DFT-PBEsol predicts that titanium vanadium carbide (Ti₂VC₃) (Immm) has a longitudinal speed of sound in a polycrystal of 10.31 km/s, a transverse speed of sound in a polycrystal of 6.270 km/s and an elastic Debye temperature of 975.0 K. DFT-PBEsol gives ordered In₀.₅Ga₀.₂₅Al₀.₂₅As₀.₂₅Sb₀.₇₅ (Cm) a longitudinal speed of sound in a polycrystal of 3.996 km/s, a transverse speed of sound in a polycrystal of 2.217 km/s and an elastic Debye temperature of 236.8 K. DFT (LDA) predicts that CuGaSSe (Cc) has a longitudinal speed of sound in a polycrystal of 5.097 km/s, a transverse speed of sound in a polycrystal of 2.627 km/s and an elastic Debye temperature of 325.9 K. DFT-PBEsol gives ordered Hf₀.₅Ti₀.₅Zn₂ (Pmmm) a longitudinal speed of sound in a polycrystal of 4.948 km/s, a transverse speed of sound in a polycrystal of 2.859 km/s and an elastic Debye temperature of 379.5 K.